{"compound": "OsK3N3", "space_group": "R-3c, #167", "method": "r2SCAN+rVV10", "density [g/cm³]": 3.80, "energy above competing phases [meV/atom]": 61, "cohesive energy [eV/atom]": 3.92}
{"compound": "Aurivillius phase CoBi2O2F4", "space_group": "I4/mmm, #139", "method": "r2SCAN+U+rVV10", "density [g/cm³]": 8.27, "energy above competing phases [meV/atom]": 31}
{"compound": "FeAsO4 (ferric arsenate)", "space_group": "Pc, #7", "method": "DFT (PBE)", "density [g/cm³]": 2.90, "energy above competing phases [meV/atom]": -45, "cohesive energy [eV/atom]": 4.60, "experimental value": "FeAsO4 (monoclinic, P21/c): density 4.32 g/cm³ (single crystal, specific gravity)"}
{"compound": "GdBa2KO4", "space_group": "I-42m, #121", "method": "r2SCAN meta-GGA", "density [g/cm³]": 5.94, "energy above competing phases [meV/atom]": 300, "cohesive energy [eV/atom]": 5.08}
{"compound": "WMnI5", "space_group": "C2/m, #12", "method": "r2SCAN+U+rVV10", "density [g/cm³]": 5.44, "energy above competing phases [meV/atom]": 55}
{"compound": "EuBiB2O6", "space_group": "R-3, #148", "method": "r2SCAN+rVV10", "density [g/cm³]": 6.24, "energy above competing phases [meV/atom]": 52, "cohesive energy [eV/atom]": 5.98}
{"compound": "K3VO4 (potassium orthovanadate)", "space_group": "I-42m, #121", "method": "r2SCAN meta-GGA", "density [g/cm³]": 2.60, "energy above competing phases [meV/atom]": 57, "cohesive energy [eV/atom]": 4.64}
{"compound": "CaNi5P3", "space_group": "Cmcm", "method": "r2SCAN meta-GGA", "density [g/cm³]": 6.06, "cohesive energy [eV/atom]": 4.71, "states at Fermi level [per eV per atom]": 0.45}
{"compound": "NaLiAs2S4", "space_group": "P1", "method": "r2SCAN meta-GGA", "density [g/cm³]": 2.92, "energy above competing phases [meV/atom]": 6, "cohesive energy [eV/atom]": 3.23}
{"compound": "Ca2P2Se6", "space_group": "R-3, #148", "method": "r2SCAN+rVV10", "density [g/cm³]": 3.82, "energy above competing phases [meV/atom]": 48, "cohesive energy [eV/atom]": 3.79}
{"compound": "Mn3Co4Sn", "space_group": "P4/mmm", "method": "DFT (PBE)", "density [g/cm³]": 8.61, "energy above competing phases [meV/atom]": 18, "cohesive energy [eV/atom]": 4.40, "states at Fermi level [per eV per atom]": 0.71}
{"compound": "Si(BO3)Cl", "space_group": "P-3", "method": "r2SCAN+rVV10", "density [g/cm³]": 1.99, "energy above competing phases [meV/atom]": 52, "cohesive energy [eV/atom]": 5.98}
{"compound": "HfAu2Tl2Se4", "space_group": "P4_2/nnm, #134", "method": "r2SCAN+rVV10", "density [g/cm³]": 8.83, "energy above competing phases [meV/atom]": 123, "cohesive energy [eV/atom]": 3.91}
{"compound": "PtGeS", "space_group": "Pca2_1, #29", "method": "DFT (PBE)", "density [g/cm³]": 9.50, "energy above competing phases [meV/atom]": -172, "cohesive energy [eV/atom]": 4.70}
{"compound": "La2MnNbO6", "space_group": "P21/c", "method": "r2SCAN meta-GGA", "density [g/cm³]": 6.52, "cohesive energy [eV/atom]": 6.58}
{"compound": "TiV2O7", "space_group": "C2", "method": "r2SCAN meta-GGA", "density [g/cm³]": 2.34, "cohesive energy [eV/atom]": 6.12}